Computed values

Ca3SnTe4 (R-3m), (01-15) surface
functional: r2SCAN
surface energy: 0.3 J/m²

YBiFe6B8O24(0 1 1) surface (No. 3)
functional: r2SCAN+U
surface energy: 0.8 J/m²

NiGeO2(1 0 0) surface (No. 14)
functional: r2SCAN+U
surface energy: 0.1 J/m²

AlZn2Ti5(1 0 3) surface (No. 123)
functional: r2SCAN
surface energy: 2.0 J/m²